Computed values

ZnSiAsP [Cc], As-site vacancy (VAs) by r2SCAN with HSE06 band edges -> zero-phonon transition energy for electron capture by the q = +1 defect 1.11 eV, Franck-Condon shift dFC for capture of an electron by a center of charge +1 0.22 eV, average phonon energy for electron capture in charge state +1 31 meV, lower-bound Huang-Rhys factor for capture of an electron by the defect with charge +1 6.9, classical barrier for nonradiative electron capture in the +1 charge state 0.94 eV, luminescence band maximum for radiative capture of an electron by the defect with charge +1 0.90 eV
Ba2OSe [Pmn21], substitutional F impurity at the Se site (FSe), at the allowed chemical potentials that minimize its formation energy by r2SCAN+rVV10 with HSE06 band edges -> ΔHf (EF = E_VBM + Eg/2) -0.86 eV
CsDyS4 [P4/nbm], substitutional Br impurity at the S site (BrS) by HSE06 hybrid DFT (remark: 4f levels left out) -> (+1/0) thermodynamic transition level above the valence band edge 0.64 eV, (+1/0) thermodynamic transition level below the conduction band edge 1.35 eV, (0/-1) thermodynamic transition level above the valence band edge 0.70 eV, (0/-1) thermodynamic transition level below the conduction band edge 1.29 eV
In2Te [P-3m1], (10-10) surface, ending in In over Te by r2SCAN+rVV10 -> E_vac − EF 3.89 eV
NiMnIn2O6 [P21/c] by r2SCAN+U -> calculated minimum direct band gap 1.93 eV
Ca2PdO4 [Pbam], Ca antisite on the Pd site (CaPd), at the chemical potentials of the host's decomposition phases by r2SCAN with HSE06 band edges (remark: further charges may be stable) -> charge-state -1 formation energy (EF at the VB maximum) 3.98 eV, charge-state -2 formation energy (EF at the VB maximum) 4.74 eV
LiTa3O8 [C2/c], N on O's site, site 8f at 0.12 0.32 0.08 by r2SCAN with HSE06 band edges -> PL band width W(300 K) for electron capture by the 0 state 0.73 eV
bixbyite In2O3 [Ia-3], substitutional Zr impurity at the In site adjacent to an In-site vacancy (ZrIn–VIn) by PBE0 (remark: the host may rearrange around Zr_In–v_In(+1)) -> (+1/-2) thermodynamic transition level above the valence band edge 2.13 eV
zinc-blende GaSb, He_i migration, q = 0 by RPA+ on r2SCAN's orbitals -> migration energy Em for 3D transport 0.58 eV
alpha-quartz SiO2 [P3221], substitutional Zr impurity at the Si site adjacent to Li in an interstitial position (Zr_Si–Li_i) by r2SCAN meta-GGA (remark: the host may rearrange around Zr_Si–Li_i(-1); the host may rearrange around Li_i(-1)) -> pairing energy (positive if bound) for Zr_Si^{×} + Li_i′ -> (Zr_Si–Li_i)′ 1.24 eV
Cs2RbInP2 [Ibam], substitutional C impurity at the P site (CP), at the allowed chemical potentials that minimize its formation energy by r2SCAN+rVV10 with HSE06 band edges -> ΔHf (EF = E_VBM + Eg/2) 3.51 eV
MgZrN2 [I41/amd], substitutional Ni impurity at the Zr site (NiZr), at the allowed chemical potentials that minimize its formation energy by r2SCAN with HSE06 band edges (remark: further charges may be stable) -> ΔHf (EF = E_VBM + Eg/2) 3.48 eV
Mg2CdZnSe4 [I-42m], Mg antisite on the Zn site (MgZn), at the allowed chemical potentials that minimize its formation energy by r2SCAN+rVV10 with HSE06 band edges -> ΔHf (EF = E_VBM + Eg/2) -0.01 eV
MgCdZn2Te4 [I-42m], Mg-site vacancy (VMg), at the allowed chemical potentials that minimize its formation energy by r2SCAN+rVV10 with HSE06 band edges (remark: further charges may be stable) -> charge-state +3 formation energy (EF at the VB maximum) 1.77 eV, charge-state +2 formation energy (EF at the VB maximum) 1.75 eV, charge-state 0 formation energy (EF at the VB maximum) 1.90 eV, charge-state -1 formation energy (EF at the VB maximum) 2.24 eV, charge-state -2 formation energy (EF at the VB maximum) 3.08 eV
TeO2 [Fdd2], O-site vacancy (VO), at the allowed chemical potentials that minimize its formation energy by r2SCAN with HSE06 band edges (remark: further charges may be stable) -> ΔHf (EF = E_VBM + Eg/2) 1.16 eV
Ba2ReO5 [Pnma], (101) surface plane, terminated by 2 O over Ba, from the bulk band edges by HSE06 hybrid DFT -> electron affinity 1.64 eV